First-principles data

Crystal & Space group & Case & Functional & Result \\
\hline
L21 Co$_{2}$TaGa & - & transition: Curie & PBE linear response, mean field & mean-field Curie temperature by linear response 599 K \\
Li$_{2}$TcO$_{3}$ & C2/m & - & r²SCAN & formation energy -2.01 eV/atom \\
Tl$_{4}$Cu$_{3}$O$_{4}$Br$_{2}$ & P4/mmm & - & r2SCAN+rVV10 & largest atomic moment 0.55 μB; size of the spin polarisation at Fermi level 50 % \\
RbTl$_{5}$O$_{3}$ & P31m & - & r2SCAN+rVV10 & bulk modulus 27 GPa \\